Computed values

| compound | case | method | remark | result |
|---|---|---|---|---|
| SiCl₂N(C(CH₃)(NCH₃))(CH₃)* → Me-amd* + SiCl₂* on Si-terminated RhSi(011) (MnP-type, b < a < c) | Me-amd: N,N'-dimethylacetamidinate | harmonic transition-state theory on optB88-vdW//rev-vdW-DF2 | the same calculation in rev-vdW-DF2 missed its lab check on barriers | log10 kf(200 °C) in s⁻¹ 6.6; log10 kf(300 °C) in s⁻¹ 7.7; log10 kf(400 °C) in s⁻¹ 8.4; log10 of the reverse reaction rate per site in s⁻¹ at unit coverages and 300 °C 6.4 |
| IrH(PF₃)₄* → IrH(PF₃)₃* + PF₃* step on the Si-terminated IrSi(011) surface, indexed with b < a < c | - | harmonic transition-state theory on rev-vdW-DF2 | this method missed its lab check on barriers; no saddle, as the path falls straight to the products | log10 kf(200 °C) in s⁻¹ 9.5; log10 kf(300 °C) in s⁻¹ 10.1; log10 kf(400 °C) in s⁻¹ 10.5; log10 of the reverse reaction rate per site in s⁻¹ at unit coverages and 300 °C -7.6; common logarithm of the reaction probability per molecule striking the surface from the gas at 300 °C -1.2 |